crystal & case & theory & remark & result \\
\hline
bare Mo(110) & C atom (bonded to 2 H, O and C; one of 4 alike) of intact adsorbed Si(OEt)4, coverage 0.89 per nm² & r²SCAN+rVV10 & partly dissociated, with a bond stretched by over 18% & smallest bond length d(C–H) 1.09 Å; length of the longest carbon–hydrogen bond 1.10 Å; C–O bond length 1.43 Å; bonded C–C distance 1.51 Å; height z (z = 0 at the top heavy atom of the adsorbate-free surface) 3.2 Å \\
Ru(0001), with a quarter layer of O in hcp hollows (2×2) & C atom (bonded to 3 H and B; C-B 1.64 Å) of intact adsorbed BMe3, coverage 0.99 per nm² & r²SCAN+rVV10 & - & smallest bond length d(C–H) 1.10 Å; length of the longest carbon–hydrogen bond 1.13 Å; height z (z = 0 at the top heavy atom of the adsorbate-free surface) 1.6 Å \\
hydroxylated α-cristobalite SiO$_2$(101) (single silanols, 4.9 OH/nm²) & C atom (bonded to 3 H and O; one of 4 alike) of intact adsorbed Sn(OMe)4, surface coverage 0.61 nm⁻² & r²SCAN+rVV10 & - & smallest bond length d(C–H) 1.09 Å; length of the longest carbon–hydrogen bond 1.10 Å; C–O bond length 1.43 Å; height z (z = 0 at the top heavy atom of the adsorbate-free surface) 1.4 Å \\
OH-terminated amorphous HfO$_2$ (6.7 OH nm⁻²) & C atom (bonded to 3 H and Si; one of 3 alike) of intact adsorbed SiMe3(OEt), surface coverage 0.84 nm⁻² & r²SCAN+rVV10 & one small patch, and a learned potential made the glass & smallest bond length d(C–H) 1.09 Å; length of the longest carbon–hydrogen bond 1.10 Å; C–Si bond length 1.86 Å; height z (z = 0 at the top heavy atom of the adsorbate-free surface) -0.1 Å \\
clean (110)-oriented RuAl surface & C atom (bonded to 3 H and O; C-O 1.42 Å; one of 3 alike) of intact adsorbed Ti(OMe)4, surface coverage 1.00 nm⁻² & r²SCAN+rVV10 & - & smallest bond length d(C–H) 1.09 Å; length of the longest carbon–hydrogen bond 1.10 Å; height z (z = 0 at the top heavy atom of the adsorbate-free surface) 3.0 Å \\
hydroxylated (-111) face of monoclinic-phase ZrO$_2$ bearing 4.5 bridging OH groups per square nanometer & C atom (bonded to 2 H, O and C) of intact adsorbed EtOH, surface coverage 0.75 nm⁻² & r²SCAN+rVV10 & a bond of the surface opens & smallest bond length d(C–H) 1.09 Å; length of the longest carbon–hydrogen bond 1.10 Å; C–O bond length 1.44 Å; bonded C–C distance 1.51 Å; height z (z = 0 at the top heavy atom of the adsorbate-free surface) 1.3 Å \\
OH-terminated amorphous InGaZnO$_4$ (6.9 OH nm⁻²) & C atom (bonded to 3 H and Ga; one of 3 alike) of intact adsorbed GaMe3, surface coverage 0.86 nm⁻² & r²SCAN+rVV10 & one small patch, and a learned potential made the glass; the surface is metastable, as it has a lower form; at best metastable, as a reacted form is lower & smallest bond length d(C–H) 1.09 Å; length of the longest carbon–hydrogen bond 1.10 Å; C–Ga bond length 1.99 Å; height z (z = 0 at the top heavy atom of the adsorbate-free surface) 1.1 Å \\
β-Si3N4(0001) with 6.0 NH2 and 6.0 NH per nm² & C atom (in C5H15N2Si; bonded to 3 H and N; one of 4 alike) of the adsorbed product of the step N-H* + SiMe2(NMe2)2 → N-SiMe(NMe2)2* + CH4, coverage 0.67 per nm² & r²SCAN+rVV10 & the product may have lower forms & smallest bond length d(C–H) 1.09 Å; length of the longest carbon–hydrogen bond 1.10 Å; C–N bond length 1.45 Å; height z (z = 0 at the top heavy atom of the adsorbate-free surface) 2.4 Å \\
Cl-terminated Si(111) (one Cl per top-layer Si atom) & C atom (in C2H6Al; bonded to 3 H and Al; one of 2 alike) of reacted AlMe3 (split into C2H6AlCl (with Cl from the slab, with no bond to the surface) and CH3 (on Si)), surface coverage 0.87 nm⁻² & r²SCAN+rVV10 & other products may be lower & smallest bond length d(C–H) 1.09 Å; length of the longest carbon–hydrogen bond 1.10 Å; C–Al bond length 1.94 Å; height z (z = 0 at the top heavy atom of the adsorbate-free surface) 3.0 Å \\
Ir(111) (clean surface) & C atom (bonded to 3 H and N; one of 8 alike) of intact adsorbed Ti(NMe2)4, surface coverage 0.98 nm⁻² & r²SCAN+rVV10 & - & smallest bond length d(C–H) 1.09 Å; length of the longest carbon–hydrogen bond 1.10 Å; C–N bond length 1.47 Å; height z (z = 0 at the top heavy atom of the adsorbate-free surface) 2.9 Å \\
clean (0001)-oriented α-Al$_2$O$_3$ surface & C atom (bonded to 3 H and Al, and to Al of the surface; one of 3 alike) of intact adsorbed AlMe3, surface coverage 0.73 nm⁻² & r²SCAN+rVV10 & at best metastable, as a reacted form is lower & smallest bond length d(C–H) 1.09 Å; length of the longest carbon–hydrogen bond 1.11 Å; C–Al bond length 2.25 Å; r(C_ads–Al_surf) 2.13 Å; height z (z = 0 at the top heavy atom of the adsorbate-free surface) 2.3 Å \\
W(110) (clean surface) & C atom (in C3H9Si; bonded to 3 H and Si) of reacted SiMe3Cl (split into C3H9Si (on W) and Cl (on W)), surface coverage 0.88 nm⁻² & r²SCAN+rVV10 & other products may be lower & smallest bond length d(C–H) 1.09 Å; length of the longest carbon–hydrogen bond 1.10 Å; C–Si bond length 1.90 Å; height z (z = 0 at the top heavy atom of the adsorbate-free surface) 3.4 Å \\
bare C54-TiSi2(001) & C atom (bonded to 3 H and Pt, and to Ti of the surface) of intact adsorbed Pt(MeCp)Me3, coverage 0.64 per nm² & r²SCAN+rVV10 & the thin slab distorts; the surface is metastable, as it has a lower form; partly dissociated, with a bond stretched by over 18%; at best metastable, as a reacted form is lower & smallest bond length d(C–H) 1.09 Å; length of the longest carbon–hydrogen bond 1.12 Å; C–Pt bond length 2.10 Å; r(C_ads–Ti_surf) 2.23 Å; height z (z = 0 at the top heavy atom of the adsorbate-free surface) 2.2 Å \\
gaseous tris(dimethylamino)arsine (As(NMe2)3) & C atom (bonded to 3 H and N; one of 6 alike), single molecule in vacuum & r²SCAN+rVV10 & - & smallest bond length d(C–H) 1.09 Å; length of the longest carbon–hydrogen bond 1.10 Å; C–N bond length 1.45 Å \\